Task: estimate the spin-polarized r²SCAN+rVV10 on geometries relaxed without spin result for the short-circuited IrO2(100)/Pca2_1-Hf0.5Zr0.5O2(001)/IrO2(100) heterostructure with each electrode terminated by its O plane (8 cation planes thick, ordered alloy, rutile IrO2 strained to fit the film, abrupt single-domain model, polarization counted from cubic fluorite, with 1 O added for each outermost cation at its top interface) (remark: not checked against measurements).
Answer: Eup − E_down per unit area -0.95 J m⁻²

Q: What does PBEsol with a finer k-mesh on r²SCAN+rVV10 geometries give for a shorted capacitor of polar (Pca21) ZrO2 (001) on Ti-ended TiN(111) and under Mo(110) (8 cation planes thick, rock-salt TiN and bcc Mo strained to fit the film, abrupt single-domain model, polarization counted from cubic fluorite) (remark: not checked against measurements)?
A: The Eup − E_down per unit area is -0.52 J m⁻².